First-principles data

zircon-type hafnium orthosilicate, P-for-Si substitution paired with a Si monovacancy, charge 0, spin 1/2, about C1 symmetry by DD-PBE0 on HSE06 geometries -> total spin population on the Hf atoms 0.00 electrons, total spin population on the O atoms 1.00 electrons, total spin population on the P atoms 0.00 electrons, total spin population on the Si atoms 0.00 electrons
*SiHCH₂CHCH₂ decomposition to *CH₂CHCH₂ + *SiH over the Ni/Si-terminated (010) facet of NiSi (lattice constants b < a < c) by rev-vdW-DF2 (remark: not checked against measurements) -> ΔE_rxn (species adsorbed separately) 0.01 eV